Calculated properties

1. ordered RbMg₀.₅Cd₀.₅F₃(110) slab [Fm3̄m], film thickness 6.0 Å: r2SCAN ionisation energy 7.21 eV
2. 16H polytype of CdI₂ [P6₃mc], two-dimensional structure, 2-layer: rev-vdW-DF2 ionisation energy 6.48 eV
3. La₃AuS₆(110) slab [P1̄], film thickness 7.1 Å: r2SCAN ionisation energy 5.49 eV
4. ordered Ga₂Se₁.₅Te₁.₅(010) slab [Cm], film thickness 6.1 Å: r2SCAN ionisation energy 5.66 eV
5. monoclinic GeO₂(001) slab, film thickness 7.0 Å: r2SCAN ionisation energy 8.04 eV
6. Mg2ZrO4 [C2/m], (010) surface, 8.3 Å film: PBEsol ionisation energy 4.40 eV
7. GaAl₂As₃(010) slab [Pmn2₁], film thickness 12.1 Å: HSE06 ionisation energy 5.56 eV
8. Cs2Cd2SPo2 [C2/m], (010) surface, 11.8 Å film: r2SCAN+rVV10 ionisation energy 4.70 eV
9. K₂TlBr₃(010) slab [Immm], film thickness 16.3 Å: PBEsol ionisation energy 5.42 eV
10. Ga₂SiS(110) slab [I4̄2d], film thickness 9.8 Å: HISS ionisation energy 5.78 eV
11. ordered K₀.₈Na₀.₂At(112̄0) slab [R3̄m], film thickness 5.0 Å: r2SCAN ionisation energy 5.56 eV
12. InAlTe₃(001) slab [P2₁/c], film thickness 11.1 Å: HSE03 ionisation energy 5.58 eV